First-principles data

crystal, symmetry, method, remark, enthalpy of formation [eV atom⁻¹]
BaLa3Pd, Pm-3m, mBEEF, -, -0.20
PNSe, I212121, PBEsol, -, -0.08
monoclinic Mg2ZnCd3Se3Te3, "Cm, No. 8", rMS-RPBEl, -, -0.68
cubic Y2CuPt, "Fm-3m, No. 225", r2SCAN, -, -0.80
tetragonal PbS2, "I4/mcm, No. 140", SCAN+rVV10, -, -0.41
cubic Y2RhPd, "Fm-3m, No. 225", HSE06, doubtful: it includes the strain energy of another functional's geometry, -1.02
monoclinic In2GaP2Bi, "Cm, No. 8", PBEsol, -, -0.10
tetragonal KSe8, "I-4m2, No. 119", r2SCAN, doubtful: it relaxed to a cell whose proportions differ from the given one's by over 8%, -0.13